Calculated properties

Q: What does vdW-DF2 give for a neutral H interstitial in HfNiAl5 (P4/mmm) (28-atom cell)?
A: The DOS within ~0.4 eV of E_F is 0.330 states/eV per atom.

Q: What does DFT-PBEsol give for Cs2CuAgO2 (Fmmm)?
A: The bulk modulus K is 26 GPa.

Task: estimate the DFT-r2SCAN result for a (110) slab of TiPdZnAl (F-43m, #216) (6.5 Å film).
Answer: average nearest-neighbor distance ⟨d_NN⟩ 2.585 angstrom, film thickness t from the outermost nuclear positions 5.163 angstrom and smallest interatomic separation 2.528 angstrom

Q: What does DFT-r2SCAN give for a (110) slab of MgScZr2 (Pmm2, #25) (10.3 Å film)?
A: The DOS within ~0.2 eV of E_F is 1.261 states/eV per atom.

Q: What does rev-vdW-DF2 give for a sheet of Hf4S7Se (Cm) (1 layer) (remark: doubtful: it includes the strain energy of another functional's geometry)?
A: The E_form is -1.66 eV/atom.

Q: What does optB88-vdW give for Au2InBi (P-6m2) (remark: doubtful: it includes the strain energy of another functional's geometry)?
A: The E_mix (ref. AuBi and AuIn, both P63/mmc) is 14.02 meV atom⁻¹.

Task: estimate the HISS result for a (001) slab of Au5Ag6Ga (Immm, #71) (17.9 Å film).
Answer: DOS within ~0.2 eV of E_F 0.213 states/eV per atom

Q: What does revTPSS give for MoWPt4Si6 (Pm) (remark: doubtful: it includes the strain energy of another functional's geometry)?
A: The E_mix (ref. MoPt2Si3 and WPt2Si3, both Pmc21) is -0.409 meV atom⁻¹.

Task: estimate the r2SCAN+rVV10 result for a neutral Zr-site vacancy (site 3 of 8) in Zr8C3N5 (Cm, #8) (48-atom cell).
Answer: DOS within ~0.4 eV of E_F 0.209 states/eV per atom

Task: estimate the DFT-HSE06 result for a (110) slab of Hf5Mn4Ru (P4/mmm, #123) (8.9 Å film) (remark: doubtful: it includes the strain energy of another functional's geometry).
Answer: surface energy σ 1.70 J m-2

Task: estimate the DFT-HSE06 result for a La substitutional on Nb in Nb3Au (Pm-3n, #223) (16.7% La).
Answer: DOS within ~0.4 eV of E_F 0.706 states/eV per atom

Task: estimate the optB88-vdW result for As substituting for P (next to 3 Mo and 3 Ta) in TaNbMo4P6 (P-6m2) (1 in 18) (remark: doubtful: it includes the strain energy of another functional's geometry).
Answer: energy of substitution 0.94 eV

Q: What does DFT-r2SCAN give for a neutral Ca-site vacancy in a sheet of CaO4Cl2 (28-atom cell, from the pure elements)?
A: The formation enthalpy is 8.92 eV.

Task: estimate the DFT-PBEsol result for Sn substituting for P (site 1 of 4) in Ga2PAs (Pm) (1 in 8).
Answer: calculated E_gap (HOMO-LUMO) 0.000 eV

Task: estimate the DFT-HSE06 result for the (110) surface of TiMnRh2 (P4/mmm) (4.3 Å film) (remark: doubtful).
Answer: DOS within ~0.2 eV of E_F 0.488 states/eV per atom and spin polarization around the Fermi energy -3.28 %

Task: estimate the rVV10 result for Sn2HfSiO6 (R3, #146).
Answer: hole eff. mass (directional harmonic avg.) 0.516 m_e, isotropic shear modulus μ (Hill approximation) 27.89 GPa, Hill-averaged Young's modulus 69.67 GPa, elastic constant C11 181.8 GPa and elastic constant C12 68.04 GPa